DFT results

Compound; Symmetry; System; Method; Result
Cu2Pt9Mo; No. 123; neutral platinum-on-copper antisite defect (PtCu), 48-atom host supercell; OFR2; DOS within ~0.4 eV of E_F 1.009 states/eV per atom
Cu3Y2Si; No. 25; indium-for-silicon substitution (InSi), 1 in every 4 substituted; r2SCAN meta-GGA; DOS within ~0.4 eV of E_F 0.543 states/eV per atom
LaRh2PtB; P4/mmm; -; SG4; DOS within ~0.4 eV of E_F 0.240 states/eV per atom
In2Al2Cu2Ag; No. 38; -; TM; DOS within ~0.4 eV of E_F 0.369 states/eV per atom
Zr3HfN; No. 221; neutral zirconium vacancy (VZr), 40-atom host supercell; r2SCAN meta-GGA; DOS within ~0.4 eV of E_F 0.850 states/eV per atom
TaMo3S4Te4; Pm; neutral Mo-on-Te antisite (site 2 of 4), 24-atom cell; r²SCAN+rVV10; DOS within ~0.4 eV of E_F 0.159 states/eV per atom
D019 Ir3W; -; nickel-for-tungsten substitution (NiW), 1 in every 6 substituted; HSE06 hybrid DFT; "DOS within ~0.4 eV of E_F 0.319 states/eV per atom; spin polarization ratio near the Fermi energy -0.29 %; total spin moment m_s of the cell 1.995 μ_B; maximum site-projected spin moment 1.522 μ_B"
Ag6SrAs2; No. 123; -; r2SCAN meta-GGA; DOS within ~0.4 eV of E_F 0.299 states/eV per atom
Co3La3Sb; No. 176; -; DFT-LDA; "DOS within ~0.4 eV of E_F 1.251 states/eV per atom; spin polarization ratio near the Fermi energy -44.20 %; maximum site-projected spin moment 1.243 μ_B"
famatinite Cu3SbS4; -; -; r²SCAN-L; DOS within ~0.4 eV of E_F 0.295 states/eV per atom
VMo3Se3Te5; No. 156; -; r²SCAN+rVV10; "DOS within ~0.4 eV of E_F 0.135 states/eV per atom; spin polarization ratio near the Fermi energy 36.98 %; maximum site-projected spin moment 1.257 μ_B"
A15 PdV3; No. 223; hafnium-for-vanadium substitution (Hf_V), 1 in every 24 substituted; r2SCAN meta-GGA; DOS within ~0.4 eV of E_F 1.219 states/eV per atom